First-principles data

Task: estimate the PBEsol result for Hf7N in P6_3/mmc, #194.
Answer: crystal density 13.66 g/cc, decomposition energy ΔEd (compound minus competing phases) 44 meV/atom and Fermi-level density of states 0.79 per eV per atom

Q: What does r2SCAN+rVV10 give for Ca3AuAl3Ge2 in P-62m?
A: The crystal density is 4.90 g/cc, the decomposition energy ΔEd (compound minus competing phases) is -52 meV/atom, the cohesive energy per atom is 4.00 eV per atom and the Fermi-level density of states is 0.13 per eV per atom.

Task: estimate the r2SCAN result for SnAuPt4CoCa in P4/mmm, #123.
Answer: crystal density 14.98 g/cc, decomposition energy ΔEd (compound minus competing phases) 94 meV/atom, cohesive energy per atom 5.01 eV per atom and Fermi-level density of states 0.33 per eV per atom

Q: What does r2SCAN give for Be2MgTe3 in Cmc2_1, #36?
A: The crystal density is 4.53 g/cc, the decomposition energy ΔEd (compound minus competing phases) is 34 meV/atom and the cohesive energy per atom is 3.32 eV per atom.

Q: What does r2SCAN give for Ag2GeSeS2 in Cmc21?
A: The crystal density is 5.07 g/cc, the decomposition energy ΔEd (compound minus competing phases) is 7 meV/atom and the cohesive energy per atom is 3.28 eV per atom.

Q: What does r2SCAN give for W2NbC3 in P-62m, #189?
A: The crystal density is 12.76 g/cc, the decomposition energy ΔEd (compound minus competing phases) is 169 meV/atom, the cohesive energy per atom is 7.70 eV per atom and the Fermi-level density of states is 0.36 per eV per atom.

Q: What does r2SCAN+rVV10 give for 1T-TiSeS?
A: The crystal density is 4.25 g/cc, the decomposition energy ΔEd (compound minus competing phases) is -3 meV/atom, the cohesive energy per atom is 4.98 eV per atom and the Fermi-level density of states is 0.11 per eV per atom.

Task: estimate the r2SCAN0 result for Sr8Ca7AuO16 in P-1.
Answer: crystal density 4.83 g/cc and decomposition energy ΔEd (compound minus competing phases) 101 meV/atom

Task: estimate the PBEsol result for LaB3O6 in C2/c.
Answer: crystal density 4.26 g/cc and decomposition energy ΔEd (compound minus competing phases) 29 meV/atom
In experiments on it, the density is 4.2 g/cm³ (single crystal, X-ray density, X-ray diffraction).

Q: What does r2SCAN give for Nb3MnO6 in C2/m, #12?
A: The crystal density is 6.05 g/cc, the decomposition energy ΔEd (compound minus competing phases) is 28 meV/atom and the cohesive energy per atom is 6.48 eV per atom.

Task: estimate the r2SCAN+D4 result for BiSe in R-3m.
Answer: crystal density 8.22 g/cc, decomposition energy ΔEd (compound minus competing phases) 145 meV/atom and Fermi-level density of states 0.64 per eV per atom
In the lab, BiSe (P-3m1) shows a density of 7.98 g/cm³.

Task: estimate the rev-vdW-DF2 result for GaOF in Pmmn, #59.
Answer: crystal density 5.17 g/cc and decomposition energy ΔEd (compound minus competing phases) 56 meV/atom

Q: What does r2SCAN give for rutile chromium(IV) oxide in P4_2/mnm, #136?
A: The crystal density is 4.94 g/cc, the decomposition energy ΔEd (compound minus competing phases) is -25 meV/atom, the cohesive energy per atom is 5.24 eV per atom and the Fermi-level density of states is 0.14 per eV per atom.
In the lab, CrO2 (P42/mnm) shows a density of 4.8 g/cm³ (powder) and a cohesive energy of 5.16 eV per atom.

Q: What does revTPSS give for Ru8TiGe3Si4 in Pm-3m, #221?
A: The crystal density is 9.52 g/cc and the Fermi-level density of states is 0.19 per eV per atom.

Task: estimate the r2SCAN result for NiAcGe in I4_1md, #109.
Answer: crystal density 8.69 g/cc, decomposition energy ΔEd (compound minus competing phases) -30 meV/atom, cohesive energy per atom 4.70 eV per atom and Fermi-level density of states 0.74 per eV per atom

Q: What does r2SCAN give for Bi2InNi8Nb2 in I4/mmm, #139?
A: The crystal density is 9.32 g/cc, the cohesive energy per atom is 4.52 eV per atom and the Fermi-level density of states is 0.427 per eV per atom.

Task: estimate the r2SCAN+rVV10 result for LiCdAl3As4 in P-43m.
Answer: crystal density 4.19 g/cc, decomposition energy ΔEd (compound minus competing phases) 58 meV/atom and cohesive energy per atom 3.47 eV per atom

Task: estimate the r2SCAN result for RhCo2 in I4/mmm, #139.
Answer: crystal density 10.00 g/cc, decomposition energy ΔEd (compound minus competing phases) 9 meV/atom, cohesive energy per atom 4.98 eV per atom and Fermi-level density of states 0.82 per eV per atom

Q: What does r2SCAN+rVV10 give for TaTlS2 in P6_3/mmc, #194?
A: The crystal density is 9.03 g/cc, the decomposition energy ΔEd (compound minus competing phases) is 13 meV/atom, the cohesive energy per atom is 5.23 eV per atom and the Fermi-level density of states is 0.44 per eV per atom.

Task: estimate the r2SCAN result for trizirconium tetranitride in P6_3/m, #176.
Answer: crystal density 4.59 g/cc, decomposition energy ΔEd (compound minus competing phases) 161 meV/atom and cohesive energy per atom 6.82 eV per atom
When Zr3N4 (cubic (c-Zr3N4), I-43d) is measured, the density is 7.15 g/cm³.

Q: What does r2SCAN give for Pd4V5Nb2Li3 in Pmma, #51?
A: The crystal density is 7.40 g/cc, the decomposition energy ΔEd (compound minus competing phases) is 63 meV/atom, the cohesive energy per atom is 4.28 eV per atom and the Fermi-level density of states is 0.73 per eV per atom.

Q: What does r2SCAN+rVV10 give for SnIn2Nb4B2 in P-6m2, #187?
A: The crystal density is 7.86 g/cc, the decomposition energy ΔEd (compound minus competing phases) is 57 meV/atom, the cohesive energy per atom is 5.81 eV per atom and the Fermi-level density of states is 0.36 per eV per atom.

Q: What does PBEsol give for Ga2Ir5Hf in I4/mmm, #139?
A: The crystal density is 18.40 g/cc, the decomposition energy ΔEd (compound minus competing phases) is 12 meV/atom and the Fermi-level density of states is 0.37 per eV per atom.

Q: What does r2SCAN give for Ni4La2CsAs4O2 in I4/mmm, #139?
A: The crystal density is 6.37 g/cc, the decomposition energy ΔEd (compound minus competing phases) is 9 meV/atom, the cohesive energy per atom is 4.84 eV per atom and the Fermi-level density of states is 0.41 per eV per atom.

Q: What does r2SCAN give for Zn4Pd30As in Pmmm, #47?
A: The crystal density is 11.27 g/cc, the decomposition energy ΔEd (compound minus competing phases) is 5 meV/atom, the cohesive energy per atom is 3.97 eV per atom and the Fermi-level density of states is 1.01 per eV per atom.

Q: What does r2SCAN give for Ru2Pd in P-3m1?
A: The crystal density is 12.23 g/cc, the decomposition energy ΔEd (compound minus competing phases) is 54 meV/atom, the cohesive energy per atom is 5.51 eV per atom and the Fermi-level density of states is 1.12 per eV per atom.

Q: What does r2SCAN+U give for trisodium orthovanadate in I-42m, #121?
A: The crystal density is 2.59 g/cc and the decomposition energy ΔEd (compound minus competing phases) is 22 meV/atom.
Measurements on Na3VO4 (cubic) find a density of 2.722 g/cm³.

Q: What does r2SCAN give for FeScSi in Pnma, #62?
A: The crystal density is 4.64 g/cc, the cohesive energy per atom is 5.06 eV per atom and the Fermi-level density of states is 0.409 per eV per atom.

Q: What does r2SCAN give for L21 AlMnCo2?
A: The crystal density is 7.31 g/cc, the decomposition energy ΔEd (compound minus competing phases) is 8 meV/atom, the cohesive energy per atom is 4.42 eV per atom and the Fermi-level density of states is 0.41 per eV per atom.

Q: What does r2SCAN give for HoRb3O3 in C2/m, #12?
A: The crystal density is 4.71 g/cc and the decomposition energy ΔEd (compound minus competing phases) is 56 meV/atom.

Q: What does r2SCAN give for AlPt3Fe2 in P2/m, #10?
A: The crystal density is 14.30 g/cc, the decomposition energy ΔEd (compound minus competing phases) is 1 meV/atom, the cohesive energy per atom is 5.59 eV per atom and the Fermi-level density of states is 0.41 per eV per atom.

Q: What does r2SCAN give for ZnAg4Cu18Pt8Ca in P4/mmm, #123?
A: The crystal density is 12.34 g/cc, the decomposition energy ΔEd (compound minus competing phases) is 122 meV/atom, the cohesive energy per atom is 4.20 eV per atom and the Fermi-level density of states is 0.28 per eV per atom.